Within PET-MAD-S 1.6 (machine-learned potential), Sn substituting for Ga in cubic AlGaPdRu (F-43m) (1 in every 8 substituted) is found to have a substitution energy of 1.17 eV.
Within PBEsol+DMFT, tetragonal AlGaMn (P4$_2$/mmc) is found to have a max. long-lived d moment (PM state) of 1.411 μ_B and a largest instantaneous d-shell magnetic moment of 2.341 μ_B.
monoclinic AgAu$_2$CuO$_4$ (P2$_1$/m) was studied in rev-vdW-DF2 (remark: doubtful: the cell and its end members may not have kept one structure), where its mixing enthalpy with respect to P21/m AgAuO$_2$ and P21/m CuAuO$_2$ equals 28.71 meV/atom.
Within mBEEF, tetragonal Ag$_3$Pt$_2$ (I4/mmm) (remark: doubtful: it includes the strain energy of another functional's geometry) is found to have an enthalpy of formation of 0.05 eV per atom.
tetragonal CoNi$_2$PtSi$_2$ (P4mm) was studied in r2SCAN, where its second-order elastic constant C$_{33}$ equals 396.5 GPa, its second-order elastic constant C$_{44}$ equals 74.54 GPa, its Poisson's ratio (Voigt–Reuss–Hill average) equals 0.352, its polycrystalline longitudinal sound velocity equals 5.702 km/s, its transverse wave speed c$_T$ in a polycrystalline solid equals 2.727 km/s and its elastic Debye temperature θ$_D$ equals 400.2 K.
Within r2SCAN, a (100) slab of tetragonal CoNi$_2$W (I4/mmm) (5.2 Å thick layer) is found to have a spin polarization near the Fermi level of -0.29 % and a largest atomic spin magnetic moment of 1.957 μ_B.
Within LDA, a (100) slab of orthorhombic MgSiSr (Pnma) (11.6 Å thick layer) (remark: doubtful: it includes the strain energy of another functional's geometry) is found to have a surface energy per unit area of 1.17 J/m².
Within HISS, GdAuSn (P63mc) is found to have a magnetic moment of 2.34 μB/atom.
Within DSH, Fe substituting for Mn in thortveitite-type Mn2P2O7 (C2/m) (1 in 8) (remark: not the ground state) is found to have a theoretical widest band gap in the vicinity of the Fermi level of 6.108 eV, a theoretical E$_{LUMO}$ − E$_{HOMO}$ of 6.108 eV, a net spin magnetisation per cell of 39 μ_B and a largest atomic spin magnetic moment of 4.530 μ_B.
A neutral Se-on-W antisite defect (next to 6 S) in orthorhombic S$_6$Se$_2$VW$_3$ (Imm2) (24-atom host supercell) was studied in r2SCAN, where its density of electronic states g(E) within roughly 0.4 eV on either side of the Fermi level equals 0.242 states/eV per atom.
A (100) slab of tetragonal Cu$_3$In (I4/mmm) (3.8 Å thick layer) was studied in r²SCAN+SOC (remark: doubtful: it includes the strain energy of another functional's geometry), where its surface energy per unit area equals 1.18 J/m².
Within PBEsol, a neutral Cu-site vacancy (4-fold site) in tetragonal AgAs$_4$Cu$_3$Sr$_2$ (P-4m2) (30-atom host supercell, chemical potentials taken from the elemental phases) is found to have a formation energy of 0.48 eV.
Within HSE06, a (100) slab of monoclinic AuLiS$_2$ (C2/m) (13.4 Å thick layer) is found to have a CBM depth below vacuum of 5.27 eV.
The (110) surface of Mn2GaGe (I4mm) (5.7 Å film) was studied in HSE03 (remark: doubtful: it includes the strain energy of another functional's geometry), where its surface energy per unit area equals 0.92 J/m².
A neutral W-site vacancy (next to 3 S and 3 Se) in a sheet of S$_4$Se$_2$SnW$_2$ (27-atom host supercell, chemical potentials taken from the elemental phases) was studied in LDA (remark: doubtful: it includes the strain energy of another functional's geometry), where its formation energy equals 4.56 eV.
Within PET-OMAD-S (machine-learned potential), Br substituting for Te (site 1 of 2) in rhombohedral As$_3$La$_8$PtTe$_4$ (R-3m) (1 in every 8 substituted) is found to have a substitution energy of 0.05 eV.
Within r2SCAN, a (11-20) slab of trigonal ordered Hf$_{0.5}$Zr$_{0.5}$Sb$_{0.5}$As$_{0.5}$ (P-3m1) (5.8 Å thick layer) is found to have an avg. NN distance r$_{NN}$ of 2.632 angstrom, an extent of the slab's atomic coordinates along the surface normal of 4.417 angstrom and a shortest interatomic contact of 2.524 angstrom.
Within SevenNet-l3i5+D3(BJ) (machine-learned potential), tetragonal N$_2$OZr$_2$ (I4/mmm) (remark: without LO-TO splitting) is found to have a highest-frequency Γ mode without LO–TO splitting of 744 cm^-1.
Within HSE06, a (001) slab of wolframite-type GaNbO$_4$ (4.9 Å thick layer) is found to have a theoretical minimum direct energy gap of 4.329 eV.
Within r²SCAN+rVV10+SOC, Lu substituting for La in rhombohedral CsLaSTe (R3m) (1 in every 13 substituted) (remark: doubtful: it includes the strain energy of another functional's geometry) is found to have a substitution energy of 0.74 eV.
Mn substituting for Ru in Mg2RuH4 (Cmcm) (1 in 8) was studied in rev-vdW-DF2, where its net spin magnetisation per cell equals 1 μ_B and its largest atomic spin magnetic moment equals 0.961 μ_B.
Within PBEsol, trigonal Al$_6$AsN$_5$ (P31m) is found to have a shear modulus (VRH average) of 93.42 GPa, a Young's modulus (Voigt–Reuss–Hill average) of 236.2 GPa, a frequency of the highest optical mode at Γ in the computed cell of 715.4 cm^-1, a median optical excitation energy of 6.681 eV, a mixing enthalpy with respect to P63mc AlN and P63mc AlAs of 155.1 meV/atom and a Poisson's ratio (Voigt–Reuss–Hill average) of 0.264.
Sb substituting for S in rhombohedral S$_3$Ti$_2$ (R-3) (1 in every 18 substituted) was studied in HSE06, where its substitution energy equals 2.60 eV.
Pb substituting for Hf in tetragonal HfSe (I4$_1$md) (1 in every 18 substituted) was studied in r²SCAN+rVV10, where its theoretical E$_{LUMO}$ − E$_{HOMO}$ equals 0.000 eV.
Within r2SCAN, Ni substituting for Cu in Ba2CuO2F (R-3m) (1 in 7) is found to have an a-axis length of 4.235 angstrom, a lattice parameter c of 24.88 angstrom, an average nearest-neighbor distance at the 2-coordinate dopant site of 1.757 angstrom and a volumetric strain based on volume per atom of -0.197 %.
A (100) slab of monoclinic CoS$_3$V (P2$_1$/m) (11.6 Å thick layer) was studied in GAM (remark: doubtful: it includes the strain energy of another functional's geometry), where its surface energy per unit area equals 0.44 J/m².
Bi substituting for Y in tetragonal HfN$_3$Y$_2$ (I4/mmm) (1 in every 10 substituted) was studied in r2SCAN, where its density of electronic states g(E) within roughly 0.4 eV on either side of the Fermi level equals 0.177 states/eV per atom.
Nb substituting for Cu in CuCNS (P63mc) (1 in 8) was studied in HSE06, where its a-axis length equals 3.921 angstrom, its lattice parameter c equals 10.94 angstrom, its ⟨d$_{NN}$⟩ at the dopant site equals 2.054 angstrom and its volumetric strain based on volume per atom equals 1.506 %.
Within AM05, the (110) surface of ScPd5Zn4 (P4/mmm) (6.7 Å film) is found to have a density of electronic states g(E) within roughly 0.2 eV on either side of the Fermi level of 0.355 states/eV per atom.
orthorhombic NbNiTi (Ima2) was studied in PET-OMat-S (machine-learned potential), where its atomic volume equals 15.2 Å³/atom.
Co substituting for Ni (6-fold site) in La7Ni16 (Fmm2) (1 in 32) was studied in r²SCAN+rVV10, where its substitution energy equals 0.79 eV.
FrRuF₆(11-20) (R-3m) (film thickness 8.1 Å) was studied in HISS, where its valence band maximum below the vacuum level equals 10.69 eV.